Calculated properties

According to MACE-MPA-0 (machine-learned potential), Al4Cu2AgIr in P3m1, No. 156 (ε_[0001] = -1.6%, uniaxial) has a V/N of 15.2 Å3/atom. According to optB86b-vdW, Zr5Te4 in I4/m, No. 87 (under biaxial strain of -3% in the (001) plane) has an average DOS within approximately ±0.2 eV of the Fermi level of 0.585 states/eV per atom. According to DFT-r2SCAN, Ni2AuAl4 in R-3m has a ρ of 6.439 g cm⁻³, a mean nearest-neighbor separation of 2.436 Å, a unit-cell parameter a of 3.818 Å, a c-axis lattice parameter of 25.88 Å and an average of the 8 shortest interatomic distances from the Au site of 2.683 Å. At the DFT-r2SCAN level, AlLi2 in Immm, No. 71 shows a V/N of 15.8 Å3/atom.